Simulation summary

compound, symmetry, functional, result
(20-1)-oriented triiron tetraselenide surface, "C2/m, monoclinic", RPBE, E_ads(O) from RPBE 2.46 eV; E_ads(C) from RPBE 3.58 eV; ΔE_C* − ΔE_O* (RPBE) 1.12 eV
(11-3)-oriented perovskite lanthanum vanadite surface, "Pnma, orthorhombic", r2SCAN+U+rVV10, ionization energy 4.10 eV